Computed values

With Stillinger-Weber (force field), we obtain for ordered Cd$_{0.8}$Hg$_{0.2}$Se$_{0.4}$Te$_{0.6}$ (space group R3m, #160) (uniaxial strain ε = +2.4% along [11-20]) a ΔE vs. the undeformed cell of 3.241 meV per atom and a uniaxial stress (tension positive) of 1.377 GPa.
Calculations on L12 titanium trialuminide ((001) biaxial strain, ε = +0.75%) with MACE-MPA-0 (machine-learned potential) yield a ΔE vs. the undeformed cell of 0.971 meV per atom and a ⟨σ$_∥$⟩ (tension positive) of 1.313 GPa.
Calculations on AuRhSe$_2$ (space group P6$_3$/mmc, #194) (shear strain of +2.25% between the [0001] and [11-20] directions) with GGA-PBEsol yield a ΔE vs. the undeformed cell of 0.411 meV per atom and a shear stress component of 0.272 GPa.
Calculations on ordered Rb$_{0.5}$Li$_{1.5}$S (space group C2/m, #12) ((100) biaxial strain, ε = +1.5%) with DFT-LDA yield a ΔE vs. the undeformed cell of 1.544 meV per atom and a ⟨σ$_∥$⟩ (tension positive) of 0.817 GPa.